Computed values

Si at the Σ27 (115)[1-10] symmetric tilt grain boundary in fcc Cu, 1.0 solute atoms per nm² | r²SCAN (remark: this method missed its lab check; may depend on the cell's size) | segregation energy from its most stable site in bulk Cu (negative if bound) (most stable site): -0.13 eV